CaF2 (space group Fm-3m), vacancy of Ca next to interstitial H, charge -1, C2v symmetry; HSE06 at r2SCAN's lattice; average distance between the defect H and its 2 neighbouring F atoms in a supercell of 72 lattice sites sampled at a single k-point: 1.143 Å; H···F separation between the defect's hydrogen atom and the nearest acceptor it points towards in the 72-site cell with a single k-point: 1.147 Å